Simulation summary

PtPd₆Cu intermetallic (Fm-3m, #225)
functional: DFT-PBEsol
resistivity ρ at 300 K: 8.8 μΩ-cm

CuPS (Pnma, #62)
functional: DFT-r2SCAN
crystallographic density D_x: 4.050 g/cc
avg. NN distance r_NN: 2.144 angstrom
lattice parameter along the a axis: 11.08 angstrom
unit cell dimension b: 3.549 angstrom
length of lattice vector c: 5.280 angstrom
S-site bond length averaged over the 4 nearest neighbours: 2.251 angstrom

Hf₂Mo₃Pt intermetallic (R-3m, #166), in the Hf₂Ta₃Pt lattice
functional: r2SCAN+SOC
DOS within ~0.2 eV of E_F: 0.987 states/eV per atom

Cs2PbMnBr6 (P-3m1)
functional: r2SCANh
calculated E_gap: 4.38 eV

Al₆N₂P₂SbAs (P1, #1)
functional: DFT-HSE06
cell volume per atom: 17.8 Å3/atom

Y5N4 (R-3m)
functional: HSE06+D3(BJ)
cell volume per atom: 16.0 Å3/atom

Si₅GeSn₄ (R3m, #160), pressure: 4 GPa
functional: DFT-r2SCAN
(V − V_0)/V_0: -5.248 %

hafnium tantalum nickel silicide (HfTaNi₄Si₄) (Cmmm, #65), pressure: 15 GPa
functional: DFT-r2SCAN
remark: without LO-TO splitting
highest-frequency Γ mode without LO–TO splitting: 605 cm-1